Compound	Space group	System	Method	Result
B1 ZrC	-	-	LDA	density of states within about 0.2 eV of the Fermi energy 0.156 states/eV per atom; mean magnitude of the group velocity on the Fermi surface 5.567 10⁵ m/s
AlAu2Ta	P6_3/mmc	fixed ZrAu2Al cell	r2SCAN	density of states within about 0.2 eV of the Fermi energy 0.519 states/eV per atom
TaAgPtPd	I-4m2	on the lattice of TaRhPtPd	HISS	density of states within about 0.2 eV of the Fermi energy 0.680 states/eV per atom; mean magnitude of the group velocity on the Fermi surface 2.727 10⁵ m/s
SnGe3C2	P3m1	(0001) biaxial strain, ε = +1.6%	HSE06	density of states within about 0.2 eV of the Fermi energy 0.075 states/eV per atom; strain energy 6.688 meV per atom; mean in-plane normal stress in the tension-positive convention 3.878 GPa
Al2GaCu	Cmcm	-	HSE06	density of states within about 0.2 eV of the Fermi energy 0.325 states/eV per atom
ZrAu4Zn3	P4/mmm	-	HSE06	density of states within about 0.2 eV of the Fermi energy 0.421 states/eV per atom
Ir2Zr2Ca	I4/mmm	(001) biaxial strain, ε = +1.5%	LAK	density of states within about 0.2 eV of the Fermi energy 0.735 states/eV per atom; strain energy 4.825 meV per atom; mean in-plane normal stress in the tension-positive convention 2.166 GPa
W4AlGe	I422	on the lattice of Ta4AlGe	r²SCAN+SOC	density of states within about 0.2 eV of the Fermi energy 0.712 states/eV per atom